Calculated properties

| compound | space group | system | theory | remark | result |
|---|---|---|---|---|---|
| FeRbSe2 | C2/c | P replacing Se (PSe), 1 in every 16 substituted | DFT (r2SCAN) | - | net spin moment of the cell 1 μB; largest spin moment on one atom 3.429 μB |
| Sc2YO4 | Cmcm | neutral antisite Sc on the Y sublattice (ScY), 42-atom host supercell | DFT (r2SCAN) | - | density of states within about 0.4 eV of the Fermi level 0.234 states/eV per atom |
| Ga8Pt6Ge | R-3 | - | PET-OMAD-S (machine-learned potential) | - | formation energy -0.6 eV/atom |
| BaMg2P2O8 | P-3 | - | BEEF-vdW | - | theoretical band gap 4.9 eV |
| ordered VMoGe1.5Si2.5 | Amm2 | Hf replacing vanadium (Hf_V) (next to 3 Ge and 7 Si), 1 in every 6 substituted | hybrid DFT (HSE06) | - | substitution energy 0.6 eV |
| RhAuGa3 | C2/m | - | PET-MAD-S 1.6 (machine-learned potential) | doubtful | volume 17 Å³/atom |
| Sn4HfS6Se4 | P3m1 | neutral S vacancy (VS) (site 3 of 6), 45-atom host supercell | r2SCAN+D3(BJ) | - | theoretical widest gap near the Fermi level 0.689 eV; theoretical gap between filled and empty levels 0.689 eV |
| Cr2PbK2O8 | R-3m | neutral O vacancy (VO) (site 2 of 2), 26-atom host supercell | PBEsol+DMFT | - | largest lasting moment of a d shell in the paramagnet 1.714 μB; largest instantaneous moment of a d shell 2.187 μB |
| Rh4ZrLa2Sb3 | P-4m2 | neutral antisite Zr on the Rh sublattice (ZrRh) (site 3 of 3), 30-atom host supercell | r2SCAN+SOC | - | density of states within about 0.4 eV of the Fermi level 0.734 states/eV per atom |
| Mn2TiSb | Fm-3m | (110) facet, film thickness 4.2 Å | DFT (PBEsol) | doubtful | surface energy 1.7 J/m2 |
| monoclinic YKRb2F6 | - | neutral Y vacancy (VY), 40-atom host supercell | DFT (PBEsol) | - | mean outward shift of the defect site's first shell of neighbours -0.051 Å; largest shift of a host atom 1.207 Å |
| corundum-type Ti2O3 | - | Sc replacing Ti (ScTi), 1 in every 16 substituted | DFT-LDA | - | density of states within about 0.4 eV of the Fermi level 0.518 states/eV per atom |
| GaIn8Pt3 | Pm-3m | neutral antisite Ga on the Pt sublattice (GaPt), 24-atom host supercell | DFT (r2SCAN) | - | mean outward shift of the defect site's first shell of neighbours 0.077 Å; largest shift of a host atom 0.077 Å |
| Co4Y2Si3P | P4mm | Ni replacing Co (NiCo) (next to 4 Si), 1 in every 16 substituted | DFT (r2SCAN) | - | density of states within about 0.4 eV of the Fermi level 0.503 states/eV per atom; spin polarisation near the Fermi level 18.46 %; largest spin moment on one atom 0.734 μB |
| cubic inverse perovskite Ca3GeO | - | Sb replacing Ge (SbGe), 1 in every 8 substituted | PBEsol+D3(BJ) | doubtful: it includes the strain energy of another functional's geometry | substitution energy -0.8 eV |
| Ru7NiV2Si6 | Fmm2 | - | DFT (PBEsol) | - | theoretical band gap 0.0 eV |